Calculated properties

[PBEsol] ZnSn2GeO4 (space group Cm): calculated band gap = 1.05 eV
[HSE06@PBE] As3B4Sb (space group Cm, No. 8), (001) in-plane biaxial strain of -1%: calculated band gap = 1.35 eV